Simulation summary

Formula  System  Method  Remark  Change in the vacuum level from the unmodified surface, with potentials aligned deep in the slab [eV]
a rearranged form of amorphous InGaZnO4 with OH, after adsorbing 0.9 HF per nm²  1.16 nm² cell  rev-vdW-DF2//r2SCAN+rVV10  one patch of a glass that a learned potential made  0.11